First-principles data

monoclinic Mg24CrV5O30 in C2/m; r2SCAN+U; magnetic moment per atom 0.0 μ_B/atom
RhTi4Se8 in P-3m1, (0001) surface; r2SCAN; adsorption energy of the undissociated H2 molecule with the r²SCAN meta-GGA -0.33 eV
monoclinic Co2SiP in C2/m, (1 0 0) surface plane, treated as non-magnetic; r2SCAN; surface formation energy 1.7 J/m^2
monoclinic Ti5V4C6 in C2/m; r2SCAN; volume 11 Å3/atom
orthorhombic Ba4Cu5Ag in Amm2; PBEsol; calculated density 5.93 g/cc; formation energy with respect to competing phases 68 meV per atom; DOS at the Fermi level 0.63 per eV per atom
monoclinic LiYS2 in C2/m; r2SCAN+rVV10; volume 20 Å3/atom
cubic CoBe4Si in F-43m; PBEsol; formation energy -0.2 eV atom⁻¹
tetragonal Co2NiSi in I-4m2; r2SCAN; maximum magnetic moment on an individual atom 1.54 μ_B; magnetization 0.75 T; Fermi-level spin polarization magnitude 35 %
monoclinic CsAgZrS3 in P2_1/m; r2SCAN+rVV10; formation energy -1.4 eV atom⁻¹
CaSn3F12 in P-1; r2SCAN; volume 16 Å3/atom
orthorhombic Pb2Ac2O7 in Imma; r2SCAN+rVV10; bulk modulus B 137 GPa
tetragonal AgHg2BSe4 in I-4, temperature: 300; PET-OMAD, anharmonic (SCPH), on a structure that the potential relaxed and DFT didn't; anharmonicity score at 300 K for classical nuclei from SCPH with an ML potential 0.32